Computed values

| Formula | Space group | Theory | Result |
|---|---|---|---|
| Bi3HfNbO9 | P21 | r2SCAN | elastic constant (C11) 162 GPa; elastic constant (C12) 27.9 GPa; elastic constant (C13) 48.8 GPa; elastic constant (C22) 149 GPa; elastic constant (C23) 33.9 GPa; elastic constant (C33) 111 GPa |
| parageorgbokiite (Cu₅O₈Se₂Cl₂) | - | r2SCAN | elastic constant (C44) 31.4 GPa; elastic constant (C55) 35.7 GPa; elastic constant (C66) 26.6 GPa; elastic constant (C15) -4.8 GPa; elastic constant (C25) 9.7 GPa; elastic constant (C35) -8.5 GPa |